| Crystal | Symmetry | Case | Theory | Remark | Result |
|---|---|---|---|---|---|
| triclinic GaPSeS$_{3}$ | #1 | N$_\text{S}$ center, site 1a: 0.36 0.86 0.26 | r2SCAN with HSE06 band edges | further charges may be stable | emission width at 300 K (electron capture at charge 0) 0.46 eV |
| AgC5O3NH4S | C2 | - | r2SCAN+rVV10 | - | formation energy -0.33 eV per atom |
| monoclinic ordered Sc$_{0.125}$Ga$_{0.875}$N | #8 | vanadium-on-scandium substitution, in the growth limit that most favours this defect | r2SCAN with HSE06 band edges | further charges may be stable | formation energy with Fermi level in mid gap -0.40 eV |
| tetragonal Pt$_{4}$Ca$_{2}$P$_{3}$ (114) surface | #119 | terminated by Pt over P | r2SCAN | - | outer atoms move out from slab middle (Pt) -0.21 Å |